First-principles data

At the HSE06-D3(BJ)//r2SCAN+rVV10 level, the etch reaction SrF2(s) + CH3COOH(g) → SrF(CH3COO)(g) + HF(g) of solid SrF2 [Fm-3m] (remark: only r2SCAN+rVV10 has a lab check's verdict) shows a total reaction energy per atom removed of 4.18 eV.
According to r2SCAN ΔSCF, Mg on Al's site next to a vacancy of O in rhombohedral LaAlO3 [R-3c] (charge -1, atom: Mg with 5 O at 1.98 to 2.01 Å, part of the defect) (remark: such values missed their lab check, which had only other elements; the frozen core may make Mg's shifts 10 to 20% too large) has a Mg 2p core-level binding energy shift relative to substitutional Mg on the Al site in charge state -1 of -0.10 eV, an initial-state contribution to the Mg 2p core-level shift relative to substitutional Mg on the Al site in charge state -1 of 0.21 eV and a final-state component of the Mg 2p CLS (vs. Mg_Al with q = -1) of -0.31 eV.
At the r2SCAN+rVV10 level, the reaction O-H* + O-Mg(C5H5)* → (O)2Mg* + CpH (later ligand exchange; following O-H* + MgCp2 → O-Mg(C5H5)* + CpH; the grafted Mg is bonded to two O and one OH of the surface) on hydroxylated m-HfO2(-111) (2.3 terminal OH nm⁻², 2.3 bridging OH nm⁻²) (computational cell spanning 1.31 nm^2) shows a calculated HOMO–LUMO gap of the thin slab after reaction (including surface states, any gaseous by-product removed) of 4.17 eV.
At the rev-vdW-DF2 level, the band of the bend of OH bonded to Si (mixed with the Si-O stretch of OH bonded to Si; 2 modes per cell) at the reacting site before the step O-H* + O-HfI3* → (O)2HfI2* + HI (earlier: HfI4 binds at O-H and loses I as HI) on amorphous SiO2 with 4.1 OH per nm² (1.5 nm² cell) (remark: not checked against measurements; one small patch, and a learned potential made the glass) shows an absolute IR intensity A per cell (E-field perpendicular to the surface) of 27 km/mol.
According to r2SCAN meta-GGA, Te on Sb's site at the Sb core of the 90° Shockley partial in GaSb [F-43m] (Burgers vector 1/6⟨112⟩, line along ⟨110⟩, glide plane (111), core structure: glide set, with the double-period reconstruction, one defect per 17.3 Å of line) has a Te nearest-neighbour distance at the dislocation core (q = -1) of 2.66 Å, a q_Löwdin(Te) at the dislocation core, defect charge q = -1 of 0.17 e, a distance of the lowest-energy site from the dislocation core centre, charge state -1 of 3.7 Å and an excess Voronoi volume, in the undecorated dislocation core, of the lowest-energy site for defect charge -1 of -2.3 %.
According to r2SCAN+rVV10, the reaction La-O + H2O → La-OH + H-O of one molecule with one La-O bond in vitreous La2O3 (at a typical 2.34 Å La–O bond (attacked La with CN = 7 to O, leaving O bound to 4 La, angles 96°, 102° and 102° to the bond), bare site without the molecule) (remark: a learned potential made the glass) has a net atomic charge on the attacked La (Bader) of 2.07 e and a net Bader charge on the departing O of -1.38 e.
According to rev-vdW-DF2, the band of the antisymmetric C-H stretch of CH3 bonded to N (the higher in wavenumber of 2 such; 9 modes per cell) at the reacting site after the step Ti(NMe2)4 → Ti(NMe2)3* + NMe2* on Ru(0001) with a (2×2) O adlayer at quarter-monolayer coverage in hcp hollows (slab model with a cell area of 1.0 nm²) (remark: not checked against measurements; the product may have lower forms) has an absolute IR intensity A per cell (E-field perpendicular to the surface) of 14 km/mol.
According to r2SCAN meta-GGA, Pt diffusion along the coincidence interface of Cu(111) with Ti-terminated TiN(111) (matched at 4:3 surface cells, rotated by 30°, TiN strained by -2.4% and -2.4%) (remark: this method missed its lab check; an idealized interface) has a ΔE_sub of Pt relative to the most stable Pt state there of 0.00 eV and a relative energy of the substitutional Pt–vacancy pair on Cu sites, referenced to the most stable Pt state there of 0.82 eV.
According to r2SCAN+rVV10, the band of the antisymmetric N-H stretch of weakly hydrogen-bonded NH2 bonded to Si (one mode per cell) at the reacting site after the step N-H* + Si(nPr)(OMe)3 → N-Si(nPr)(OMe)2* + MeOH on NH2/NH-terminated β-Si3N4(0001) (6.0 NH2 nm⁻², 6.0 NH nm⁻²) (slab model with a cell area of 1.5 nm²) (remark: not checked against measurements; the product may have lower forms) has an absolute IR intensity A per cell (E-field perpendicular to the surface) of 6.4 km/mol.
According to rev-vdW-DF2, an ordered monolayer of the phosphonic acid C12H27O3P (R-PO(OH)2 → RPO3H* + ½ H2, R = dodecyl) on bare tetragonal W2N(001), of the β-Mo2N type (3.64 molecules per nm², 2 per cell) (remark: this kind of calculation missed its lab check) has a monolayer thickness (top atom of the uncoated surface to top atom of the molecules, excluding H) of 12.7 Å.
According to binary-encounter-Bethe (BEB) theory on G0W0 levels//ωB97X-D3(BJ), gaseous Zn(OH)(acac) (name: (acetylacetonato)(hydroxo)zinc) (remark: not checked against measurements) has an electron kinetic energy at the ionisation cross-section peak (E_peak) of 92 eV.
According to HSE06 hybrid DFT, a Tc substitutional on Si in 4H-silicon carbide (4H polytype, charge 0, spin 1/2, on the quasi-cubic site of Si, about C1 symmetry, nucleus: Tc with 4 C at 1.97 to 2.04 Å, part of the defect and with the most spin) (remark: not checked against measurements) has a quadrupole coupling constant C_Q of ⁹⁹Tc of -38.5 MHz and a quadrupole asymmetry parameter of 0.62.
According to RPBE at r2SCAN's lattice, S on O's site next to Zn on Ga's site in β-Ga2O3 [C2/m] (charge +3, at a 6-fold site of Ga and a 4-fold site of O, C1 but nearly Cs symmetry, local vibrational mode: the 2nd highest of 2, an asymmetric O-S-O stretch) (remark: its lab check passed, but had no case like this) has a harmonic wavenumber ν̃ of 853 cm^-1.
According to HSE06 hybrid DFT, Be on C's site next to N on C's site in C [Fd-3m] (charge +1, spin 1, about C3v symmetry, nucleus: N with 3 C at 1.51 Å and 1 Be at 1.59 Å, part of the defect, 2.75 Å from the atom with the most spin) has an atomic p spin population ρ_p (PAW sphere) of 0.004 electrons.
At the r2SCAN+rVV10 level, AlN (0001) slab carrying 0.75 F per top Al plus 2.0 adsorbed HF per nm² (in-plane supercell area: 1.00 nm2) (remark: a rebuilt layer, which a real surface needn't reach; from a provisional projection; the polar slab has an unscreened field) shows a ⟨ICOHP⟩ before modification (intact back bonds to F and N, surface Al receiving 1 added F) of -5.26 eV and a modified-surface average ICOHP of uncleaved back bonds to fluorine and nitrogen, for surface aluminum bound to 1 of the introduced fluorine atoms of -5.57 eV.
At the HSE06 hybrid DFT level, Mn in an interstitial position neighboring a substitutional Ga impurity in silicon (charge +1, spin 5/2, about C3v symmetry, nucleus: Si with 4 Si at 2.34 to 2.42 Å and 1 Mn at 2.52 Å, 2.52 Å from the atom with the most spin, mean of 3 alike) shows a Voronoi spin population of the atom of 0.045 electrons, a s contribution to the site's PAW-sphere spin magnetisation of -0.002 electrons, an atomic p spin population ρ_p (PAW sphere) of 0.010 electrons and a d-orbital spin population in the atom's PAW sphere of 0.005 electrons.
According to r2SCAN meta-GGA, an ordered substitutional alloy with Mn occupying 1/8 of the Ga sites in gallium arsenide [F-43m, no. 216] (neutral Ga7MnAs8 supercell, space group F-43m, (111)[11-2] shear, all other stress components relaxed) has a volumetric strain at a shear strain of 35.9% of -4.2 %, a volumetric strain at a shear strain of 36.8% of -4.6 % and a volumetric strain at a shear strain of 38.5% of -5.3 %.
At the DFT (PBEsol) level, interstitial S at the 60° dislocation with Burgers vector b = 1/2⟨110⟩ in aluminum [Fm-3m, no. 225] (Burgers vector b = 1/2⟨110⟩, ξ = ⟨110⟩, glide on (111), linear defect density of 1 per 8.5 Å) shows a S nearest-neighbour distance at the dislocation core of 2.38 Å, a q_Löwdin(S) at the dislocation core of -0.09 e, a distance of the lowest-energy site from the dislocation core centre of 1.4 Å and an excess Voronoi cell volume at its preferred segregation site in the solute-free core of 3.8 %.
According to r2SCAN meta-GGA, solute Sc atoms in molybdenum disilicide [I4/mmm, no. 139] (rich limits from the elemental reference phases or the onset of spontaneous vacancy formation, neglecting secondary compound phases) (remark: this method missed its lab check; may not be converged with the cell's size; this route is in doubt) has an equilibrium E_a for Mo-vacancy-assisted diffusion from the ground-state site, Mo-rich of 11.63 eV and a Q (V_Mo mechanism, equilibrium, Si-rich, from the most stable site) of 8.68 eV.
At the ωB97X-D3(BJ) level, the protolysis reaction InF3(g) + CH3C(O)OH(g) → In(CH3C(O)O)F2(g) + HF(g) shows a length of the newly formed In–O bond in the first product of 2.15 Å, a Mayer's bond order for the new indium-oxygen bond in the first-listed product of 1.04, an In Hirshfeld charge (first product) of 0.88 e, a length of the newly formed H–F bond in the second product of 0.93 Å and a BO_Mayer(H–F) of the new bond in product 2 of 0.97.
At the r2SCAN meta-GGA level, the Σ5 (310) symmetric tilt grain boundary about the [001] axis in L12 Al3Sc, with Mo substituting for Sc (with 0.95 solute atoms per square nanometre) (remark: not checked against measurements) shows a segregation energy from the same sort of site in bulk Al3Sc (negative if bound) at the most stable site of -0.73 eV.
At the TASK on r2SCAN geometries level, R3m InGaZnO4 with 11.1% of the In atoms replaced by La (1.4×10²¹ cm⁻³) (crystal with separate Ga and Zn layers, neutral dopants in a periodic supercell, undoped r2SCAN lattice parameters, without SOC) (remark: not checked against measurements) shows a dopant scattering strength for electrons 1.51 eV from the band edge at scattering vector 0.73 Å⁻¹, as rms matrix element times cell volume of 27 eV Å³.
According to harmonic transition-state theory on r2SCAN+rVV10//rev-vdW-DF2, the reaction Rh(cod)(Cp)* + O* → Rh(cyclo[CH2CH2CHCHCH2CHCHCH])(Cp)* + OH* on Rh(111) precovered with 7.6 O per nm² (1.57 nm² cell, cod: 1,5-cyclooctadiene) (remark: the same calculation in rev-vdW-DF2 missed its lab check on clean surfaces' barriers; the layer rearranges into a higher form than its reference, and a lower one may exist; the layer has a lower arrangement that the search missed; the search may have missed a lower arrangement of the layer; the slab's lower magnetic state isn't used; may be too fast, as any rise to the separated fragments isn't counted) has a log10 of the forward rate coefficient in s⁻¹ per surface site at 200 °C, for unit coverages of the reactants of 2.8, a log10 of the forward rate coefficient in s⁻¹ per surface site at 300 °C, for unit coverages of the reactants of 4.7 and a log10 of the forward rate coefficient in s⁻¹ per surface site at 400 °C, for unit coverages of the reactants of 6.1.
At the binary-encounter-Bethe (BEB) theory on Hartree-Fock orbitals with an ωB97M-V threshold level, gaseous Ru(CO)3(tBu-dad) (name: tricarbonyl(1,4-di-tert-butyl-1,4-diazabutadiene)ruthenium) (remark: not checked against measurements) shows an electron-impact total ionization cross section (TICS) at 8 eV of 0.633 Å², an electron-impact total ionization cross section (TICS) at 10 eV of 1.31 Å², an electron-impact total ionization cross section (TICS) at 12 eV of 2.28 Å² and an electron-impact total ionization cross section (TICS) at 15 eV of 4.87 Å².